[DFT (LDA)] Ag2AuSn in P3m1: formation enthalpy = 0.09 eV/atom
[DFT (r2SCAN)] Cs2SiCl5Br in I4mm: formation enthalpy = -1.74 eV/atom